Crystal; Symmetry; System; Functional; Result; observed
orthorhombic CoCl2 (cobalt chloride); Pbca; -; r2SCAN+rVV10; ΔH_f -0.75 eV/atom; CoCl2 (R-3m): formation enthalpy = -76.9 kcal/mol, or -1.11 eV/atom (298 K)
tetragonal LaVO4 (lanthanum vanadate); I4_1/a; -; GGA-PBE; magnetization M 0.00 μ_B/atom; -
monoclinic Ag2MnTe2; Cc; -; r2SCANh; ΔH_f -0.35 eV/atom; -
monoclinic HfRu5B; P2/m; spin-restricted; r²SCAN; computed energy band gap 0.00 eV; -
cubic perovskite cesium calcium fluoride; Pm-3m; -; HSE; "computed minimum direct band gap 9.12 eV; theoretical density 4.06 g/cm^3; energy relative to competing phases -10 meV per atom"; -
triclinic Cd3Sb2; P-1; -; r2SCAN+rVV10; atomic volume 29.9 Å³/atom; -
tetragonal Mn2SbO6; P4_2/mnm; -; a test of r2SCAN+U's magnetic order (no splitting calculated); average altermagnetic spin splitting (HSE06) 0.000 eV; -
monoclinic CsGeCl3 (cesium germanium chloride); P2_1/m; -; HSEsol; computed energy band gap 4.69 eV; -
tetragonal CsPuO4; P4/mbm; -; r²SCAN; "theoretical density 6.40 g/cm^3; energy of cohesion 4.95 eV/atom"; -
Ti3CoB2; Amm2; -; r²SCAN; atomic volume 11.5 Å³/atom; -
rhombohedral KCa3OsO6; R-3c; -; r²SCAN; atomic volume 13.3 Å³/atom; -
orthorhombic Cr3Ir3SiP2; Amm2; -; GGA-PBE; atomic volume 13.8 Å³/atom; -
monoclinic Cu2Co7O9; C2/m; -; r2SCAN+U; ΔH_f -1.11 eV/atom; -
orthorhombic BaMgSi; Pnma; -; HSE06 with spin-orbit coupling; computed energy band gap 0.34 eV; -
cubic TlCoCl3 (thallium cobalt trichloride); Pm-3m; -; r2SCAN+U; magnetization M 0.00 μ_B/atom; -
monoclinic Cu3(TeO3)2F2; C2/m; -; r2SCAN+D4; ΔH_f -1.11 eV/atom; -
orthorhombic TaO2I; Cmcm; -; HSE; "computed minimum direct band gap 1.92 eV; theoretical density 6.89 g/cm^3; energy relative to competing phases -19 meV per atom"; -
hexagonal Cs3NaPb8O18; P6_3/mmc; -; r2SCAN+rVV10; atomic volume 20.6 Å³/atom; -
NaMgSCl7; R3; -; r²SCAN; ΔH_f -1.12 eV/atom; -
YVO4; I41/amd; -; r2SCAN+D3; "theoretical density 4.27 g/cm^3; energy relative to competing phases -199 meV per atom"; density = 4.22 g/cm³ (298 K)
La2Cu6Al11; R-3m; -; r²SCAN; ΔH_f -0.34 eV/atom; -
orthorhombic FeTe (iron telluride); Amm2; -; r²SCAN; "degree of spin polarisation of a current flowing in the best direction 0.0 %; maximum altermagnetic spin splitting 0.00 eV; mean altermagnetic band splitting 0.000 eV; stabilization energy of the best altermagnetic state over the best non-altermagnetic state -270.8 meV per magnetic atom"; -
Fe6Ge2P; P-62m; -; GGA-PBE; "largest local moment 2.28 μ_B; saturation magnetization 1.24 T; Fermi-level spin polarization magnitude 81 %; E(lowest non-FM order) − E(FM) 87 meV per magnetic atom"; -
monoclinic Gd(OH)3 (gadolinium hydroxide); P2_1; compare: structure; LDA against the same structure; LDA energy above the lower-energy polymorph in the trial report 22 meV per atom; -